When KTaF6 [R-3m] (on the lattice of TlTaF6) is calculated with GW (G0W0 from HSE06), the calculated min. direct gap is 11.62 eV.
We ran PBEsol on HfZrCu2 [P4mm] and found that its elastic stiffness constant C13 is 113.1 GPa, its elastic stiffness constant C33 is 190.2 GPa, its elastic stiffness constant C44 is 72.45 GPa, its Poisson's ratio (Voigt–Reuss–Hill average) is 0.313, its v_L (polycrystal) is 4.591 km/s and its transverse wave speed c_T in a polycrystalline solid is 2.396 km/s.
When CsNaPH [P3m1, trigonal] is calculated with r2SCAN+D4, the mean atomic volume is 27 Å³ per atom.
We ran OFR2 on CdZnHg2STe3 [Amm2, orthorhombic] and found that its formation energy per atom is -0.3 eV atom⁻¹.
When Hf6CNO [P312, trigonal] is calculated with PBEsol, the frequency of the lowest Γ-point optical mode (negative values denote imaginary frequencies) is 94.70 cm⁻¹.
We ran BEEF-vdW on BiScO3 [R3c, rhombohedral] (lattice parameters set to BiGaO3 values) and found that its calculated bandgap energy is 3.2 eV.
We ran r2SCAN+rVV10 on Rb2AgTeH [P4/mmm] and found that its calculated bandgap energy is 0.0 eV.
When SrPdRuGe2 [F222, orthorhombic] is calculated with PBEsol, the mean atomic volume is 19 Å³ per atom.
When ZnCrF6 [R-3, rhombohedral] (-2.4% uniaxial deformation along [0001]) is calculated with PBEsol+SOC, the largest single-site spin moment (m_max) is 1.896 μ_B and the maximum magnitude of the site-projected orbital moment is 0.144 μ_B.
When ZrAu [Cmcm, orthorhombic] (lattice parameters set to ZrRh values) is calculated with r²SCAN, the mean NN distance is 2.686 Å and the mean bond length between the Au site and its 11 nearest neighbours is 2.880 Å.
When MoCu2 [I4/mmm] is calculated with HSE06, the mean density of states in a window of roughly ±0.2 eV centred on E_F is 0.519 states/eV per atom, the mean Fermi velocity ⟨v_F⟩ is 6.011 10⁵ m/s, the Hill shear modulus is 64.78 GPa, the Young's modulus (Voigt–Reuss–Hill average) is 173.7 GPa, the elastic stiffness constant C11 is 292.9 GPa and the elastic stiffness constant C12 is 127.5 GPa.
When ZnCdTe2 [P-4m2, tetragonal] (superlattice, 2/2 stacking) is calculated with PET-OMat-S (machine-learned potential), the mean atomic volume is 33 Å³ per atom.